HSE06 ΔSCF on r²SCAN geometries predicts that interstitial hydrogen paired with boron substituting for silicon (Hᵢ–B_Si) in alpha-quartz SiO₂ [P3₂21] (charge 0, atom: O with 1 H at 0.97 Å and 1 Si at 1.63 Å, 1.0 Å from the defect) (remark: such values missed their lab check) has an O 1s core-level shift (CLS) referenced to the ideal bulk crystal of 0.29 eV.

PBEsol ΔSCF on HSE06 geometries predicts that an O atom (bonded to 2 Si at 1.61 to 1.62 Å with an angle of 150°; 2.3 Å from the defect's centre; 6.5 Å into the amorphous SiO2 from the interface) at an O vacancy (charge +1; spin moment 1 μB; 5.9 Å into the amorphous SiO2 from the interface) in a stack of amorphous SiO₂ capped with amorphous Al₂O₃ (remark: atoms' shifts narrowly missed their lab check; one small model of the interface; the mean of any spin-split line; includes this model's interface dipole) has a ΔBE(O 1s) vs. the interior mean of defect-free amorphous Al₂O₃ of 1.39 eV.

HSE06 ΔSCF on r²SCAN geometries predicts that phosphorus substituting for zinc (PZn) in ZnO (charge +3, atom: O with 1 P at 1.57 Å and 1 Zn at 2.25 Å, 1.6 Å from the defect) (remark: such values missed their lab check) has an O 1s core-level shift (CLS) referenced to the ideal bulk crystal of 3.30 eV.

r²SCAN ΔSCF on HSE06 geometries predicts that an O atom (bonded to 2 Si at 1.63 Å with an angle of 128°; 3.4 Å from the defect's centre; 4.7 Å into the amorphous SiO2 from the interface) at a Si dangling bond (backed by three O) (charge 0; spin moment 1 μB; 3.1 Å into the amorphous SiO2 from the interface) in a stack of SiO₂/Si(001) interface (remark: atoms' shifts narrowly missed their lab check; one small model of the interface; the mean of any spin-split line) has a ΔBE(O 1s) vs. the interior mean of defect-free amorphous SiO₂ of -0.02 eV.